{"formula": "Sc2Rh5CuB2", "sg": "P4/mbm", "xc": "rev-vdW-DF2", "density of states within about 0.4 eV of the Fermi level [states/eV per atom]": 0.497}
{"formula": "(010) AlAg2La8 surface", "sg": "C2/m, no. 12", "case": "7.7-Å-thick slab", "xc": "SevenNet-0 (machine-learned potential)", "remark": "doubtful: the cells may differ in a second way, such as a distortion that only some of them made, so their differences needn't come from the stated change", "surface energy [J/m²]": 0.41}
{"formula": "(10-10) GaIrV surface", "sg": "P-62m, no. 189", "case": "18.6-Å-thick slab", "xc": "HISS", "remark": "doubtful: the cells may be in different spin or electronic states, so their differences needn't come from the stated change", "density of states within about 0.2 eV of the Fermi level [states/eV per atom]": 0.356}
{"formula": "Cd2In2O5", "sg": "R3m", "case": "neutral O vacancy (site 4 of 5), 36-atom cell, from the pure elements", "xc": "DFT-PBEsol", "formation energy [eV]": 2.47}
{"formula": "brownmillerite Al2Ca2O5", "case": "point defect Ce_Ca, sublattice concentration 1/8", "xc": "DFT-PBEsol", "net spin moment of the cell [μB]": 1.926, "largest spin moment on one atom [μB]": 0.995}
{"formula": "(100) AlIn3Sb4 surface", "sg": "C2/m, no. 12", "case": "21.0-Å-thick slab", "xc": "DFT-PBEsol", "work function [eV]": 4.46}
{"formula": "(010) Sr3As2 surface", "sg": "Immm, no. 71", "case": "11.9-Å-thick slab", "xc": "DFT (r2SCAN)", "calculated smallest direct gap [eV]": 0.488}
{"formula": "Bi6Te3S5", "sg": "Cm", "xc": "r2SCAN+D3(BJ)", "volume [Å³ per atom]": 29.4}